DFT results

| compound | space group | system | functional | result |
|---|---|---|---|---|
| TaCu₂ | P6/mmm, No. 191 | - | DFT (r2SCAN) | calculated density 12.65 g/cc; energy relative to competing phases 30 meV per atom; cohesive energy (E_coh) 5.22 eV atom⁻¹; density of states at the Fermi level 0.30 per eV per atom |
| Ca2GaSbN4 | P21 | no spin | hybrid DFT (HSE06) | V/N 14.3 Å³/atom |